carborundum (space group F$\bar{4}$3m, #216), Frank partial at the edge of an interstitial-type faulted loop, Burgers vector b = 1/3⟨111⟩, dislocation line ∥ ⟨110⟩, stacking fault plane (111), most stable core found, periodic dipole array, core–core distance 15 Å
functional: DFT-r2SCAN
remark: not checked against measurements; the cell has little or no gap, so it may not be converged
smallest Si-C bond distance at the Si core: 1.80 Å
longest Si–C bond length in the Si dislocation core: 2.12 Å
smallest Si-Si bond distance at the Si core: 2.19 Å
longest Si–Si bond length in the Si dislocation core: 2.36 Å